[PET-OMAD-S (machine-learned potential)] Rb2LiIrI6 (P-3m1, trigonal): volume per atom = 38.2 Å³/atom
[rMS-RPBEl] ZrAl (Pnma, orthorhombic): electronic density of states near the Fermi level (within about 0.2 eV) = 0.457 states/eV per atom
[rVV10] Ge3Ga3Sb3SeS2 (P31m, trigonal): bulk elastic modulus = 33 GPa
[WC] PuCl3 (P63/m) (remark: doubtful): electronic density of states near the Fermi level (within about 0.2 eV) = 1.904 states/eV per atom, spin polarization P close to the Fermi level = 100 %
[PET-MAD-S 1.6 (machine-learned potential)] Co2SbAsTe2 (P21, monoclinic): isotropic shear modulus μ (Hill approximation) = 77.60 GPa, Hill-averaged Young's modulus = 186.6 GPa, VRH Poisson's ratio = 0.202, speed of sound (longitudinal, polycrystalline) = 5.032 km/s, shear sound speed (polycrystalline) = 3.074 km/s, elastic-constant Debye temperature T_D = 377.4 K
[GGA-PBEsol] Ge4Sn2S4TeSe (Cm, monoclinic), ε_biax = -1.5% in the (001) plane, all other strains zero: E_strain = 4.240 meV atom⁻¹, average in-plane stress (σ_xx + σ_yy)/2 (tensile > 0) = -2.129 GPa
[DFT-LDA] In3Ga2Al2Sb7 (R3m, rhombohedral): formation energy per atom = -0.10 eV/atom
[GGA-PBEsol] NbRuIrCo (Pmmm), at 3 GPa (remark: without LO-TO splitting): highest optical phonon frequency at Γ = 218 cm⁻¹
[GGA-PBEsol] Gd3HfO (P-4m2): volume per atom = 21.9 Å³/atom
[r2SCAN+SOC] CdZnSi2Sb4 (I-4, tetragonal): formation energy per atom = 0.00 eV/atom
[GGA-PBEsol] CaLaFe2C2 (Imma, orthorhombic): speed of sound (longitudinal, polycrystalline) = 4.631 km/s, shear sound speed (polycrystalline) = 2.621 km/s, elastic-constant Debye temperature T_D = 344.5 K
[HSE] RbKAgNbO4 (I-4, tetragonal): formation energy per atom = -1.88 eV/atom